| Crystal | Symmetry | Theory | Wavelength of the reflectance dip [nm] | Reflectivity at the dip [%] |
|---|---|---|---|---|
| orthorhombic Ag1 Au2 Ge1 Se4 | No. 23 | r2SCAN+rVV10 | 410 | 26 |
| tetragonal Ge3 Ni2 Y1 | No. 139 | DFT-r2SCAN | 390 | 44 |
| tetragonal Hf2 Rh2 Sn1 | No. 127 | DFT-r2SCAN | 450 | 48 |
| Ba2CuAuSb2 | P-6m2 | r2SCAN+rVV10 | 400 | 32 |
| orthorhombic Pd3 Sr2 | No. 71 | DFT-r2SCAN | 730 | 44 |
| tetragonal Al1 Ca1 Ir2 Zr1 | No. 119 | DFT-r2SCAN | 390 | 42 |
| monoclinic Se3 Sn1 Te2 Y6 | No. 12 | r2SCAN+rVV10 | 560 | 29 |
| tetragonal Bi8 La4 Pd3 | No. 115 | r2SCAN+rVV10 | 470 | 40 |
| tetragonal Am2 O2 Pb1 | No. 139 | DFT-r2SCAN | 400 | 14 |
| rhombohedral In1 Pt4 Sc3 | No. 166 | DFT-r2SCAN | 420 | 28 |
| tetragonal As2 Ca1 Mn1 | No. 129 | DFT-r2SCAN | 480 | 32 |
| TiTa2Sn | P4/mmm | DFT-r2SCAN | 510 | 51 |
| SrAg2As2 | P4/nmm | DFT-r2SCAN | 600 | 29 |
| orthorhombic Au1 Y2 Zn3 | No. 69 | DFT-r2SCAN | 420 | 30 |
| Ti2MoMn | P4/mmm | DFT-r2SCAN | 470 | 50 |
| CaCuAl3 | I4mm | DFT-r2SCAN | 700 | 49 |
| orthorhombic Co1 O2 | No. 60 | r2SCAN+U | 570 | 28 |
| cubic Al1 Se8 Ta4 | No. 216 | DFT-r2SCAN | 450 | 28 |
| rhombohedral Ba1 Cu1 Pd1 Si1 | No. 160 | DFT-r2SCAN | 390 | 24 |
| cubic Hf1 Mo1 Pt1 Zr1 | No. 216 | DFT-r2SCAN | 470 | 49 |
| Ca2Pt3AlGe4 | P-4m2 | DFT-r2SCAN | 460 | 36 |
| hexagonal Al1 Ni3 Y2 | No. 194 | DFT-r2SCAN | 720 | 59 |
| B2 ScPt | - | DFT-r2SCAN | 450 | 12 |
| cubic Fe1 La3 Sn1 | No. 221 | DFT-r2SCAN | 470 | 48 |